DFT results

We ran r2SCAN ΔSCF on HSE06+D3(BJ) geometries on a W atom (bonded to 5 S at 2.37 to 2.41 Å; 2.4 Å from the defect's centre; 3.0 Å into the monolayer WS2 from the other interface) at an S vacancy (charge -1; spin moment 1 μB; 1.5 Å into the monolayer WS2 from the interface) in a stack of 1L WS2 covered by amorphous HfO2 (remark: atoms' shifts narrowly missed their lab check; one small model of the interface; the mean of any spin-split line) and found that its W 4f CLS referenced to the mean line inside the monolayer WS2 without the defect is -0.90 eV. We ran HSE06 ΔSCF on HSE06+D3(BJ) geometries on a W atom (bonded to 5 Se at 2.49 to 2.53 Å and 2 W at 3.09 to 3.11 Å; 2.5 Å from the defect's centre; 3.1 Å into the monolayer WSe2 from the other interface) at a Se vacancy (charge 0; 1.6 Å into the monolayer WSe2 from the interface) in a stack of 1L WSe2 covered by amorphous HfO2 (remark: atoms' shifts narrowly missed their lab check; one small model of the interface) and found that its W 4f chemical shift relative to the same atom in the absence of the defect is 0.01 eV.